First-principles data

## Li2Ti3Sb2Te2 (P-3m1)
r²SCAN results
density: 5.34 g/cm³
energy above competing phases: 105 meV/atom
cohesive energy: 3.71 eV/atom
states at Fermi level: 0.15 per eV per atom

## Sr7Sc2Ti4V2Sb2O17 (I4/mmm)
r²SCAN results
density: 5.15 g/cm³
energy above competing phases: 37 meV/atom
cohesive energy: 6.03 eV/atom
states at Fermi level: 0.10 per eV per atom

## ordered TiFeCoSn0.5Ge0.5 (P-4m2)
r²SCAN results
density: 8.16 g/cm³
energy above competing phases: 102 meV/atom
cohesive energy: 4.70 eV/atom
states at Fermi level: 0.30 per eV per atom

## Sb2O5 (C2/c)
r²SCAN results
density: 6.65 g/cm³
energy above competing phases: -127 meV/atom
cohesive energy: 4.17 eV/atom
measured: density 6.7 g/cm³, cohesive energy 4.2 eV per atom

## K2Nb4O11 (P-1)
r²SCAN results
density: 4.88 g/cm³
energy above competing phases: 31 meV/atom
cohesive energy: 6.25 eV/atom

## Fe2TaSn (Fm-3m)
r²SCAN results
density: 11.63 g/cm³
cohesive energy: 5.15 eV/atom
states at Fermi level: 0.312 per eV per atom

## CrRuO4 (Cmmm)
r2SCANh results
density: 5.97 g/cm³
energy above competing phases: 13 meV/atom

## Cu4TaO4 (C222_1)
r²SCAN results
density: 7.24 g/cm³
energy above competing phases: 62 meV/atom
cohesive energy: 5.27 eV/atom

## GaRuNbO6 (P312)
r²SCAN results
density: 6.27 g/cm³
energy above competing phases: 176 meV/atom
cohesive energy: 5.56 eV/atom

## Ag2ZrGa (Pmm2)
r²SCAN results
density: 8.52 g/cm³
energy above competing phases: 125 meV/atom
cohesive energy: 3.80 eV/atom
states at Fermi level: 0.49 per eV per atom

## Te2S (Pmc2_1)
r2SCAN+rVV10 results
density: 5.31 g/cm³
energy above competing phases: 17 meV/atom
cohesive energy: 2.68 eV/atom

## MnAl2B6 (R-3m)
r²SCAN results
density: 3.81 g/cm³
energy above competing phases: 43 meV/atom
cohesive energy: 5.40 eV/atom
states at Fermi level: 0.11 per eV per atom

## Hf2FeAl3 (P6_3/mmc)
r²SCAN results
density: 8.35 g/cm³
energy above competing phases: -13 meV/atom
cohesive energy: 5.19 eV/atom
states at Fermi level: 0.55 per eV per atom

## NiCu4P2 (Ibam)
r2SCAN+rVV10 results
density: 7.52 g/cm³
energy above competing phases: 58 meV/atom
cohesive energy: 4.21 eV/atom
states at Fermi level: 0.31 per eV per atom

## TeO2 (Pbcn)
r2SCAN+D4 results
density: 5.19 g/cm³
energy above competing phases: 31 meV/atom
measured: TeO2 (paratellurite, P41212): density 5.99 g/cm³ (298 K)

## ordered Mg0.5Zn0.5TcO3 (R3)
r²SCAN results
density: 5.96 g/cm³
energy above competing phases: 46 meV/atom
cohesive energy: 5.17 eV/atom